bixbyite indium oxide (Ia-3), F_i–Mo_In pair, charge +1, spin 1/2, on the In site with 6 O at a mean 2.19 Å, about C1 symmetry, nucleus: In with 6 O at 2.16 to 2.25 Å, 3.42 Å from the atom with the most spin / HSE06 hybrid DFT (remark: the isotropic part lacks core polarization) / isotropic ¹¹⁵In hyperfine coupling a: 143 MHz / axial ¹¹⁵In hyperfine coupling b (A∥ = a + 2b): 2.24 MHz